Simulation summary

tetragonal SrRu2Ge2 (I4/mmm) by DFT (PBE) → ΔH_f -0.48 eV atom⁻¹
trigonal Na2FeIO6 (P-31c) by DFT (r2SCAN) → ΔH_f -1.23 eV atom⁻¹
NaCr2O4 (Imma) by r2SCAN+U → ΔH_f -2.13 eV atom⁻¹
monoclinic Na3Fe(PO4)2 (C2/m) by DFT (r2SCAN) → ΔH_f -2.31 eV atom⁻¹
PaPtSn (P-62m) by DFT (r2SCAN) → ΔH_f -0.76 eV atom⁻¹
orthorhombic FeSiN2 (Pna2_1) by DFT (r2SCAN) → ΔH_f -0.73 eV atom⁻¹
cubic Ba2PaMoO6 (Fm-3m) by r2SCAN+U → ΔH_f -3.26 eV atom⁻¹
trigonal MnPdF6 (P312) by r2SCAN+U → ΔH_f -2.09 eV atom⁻¹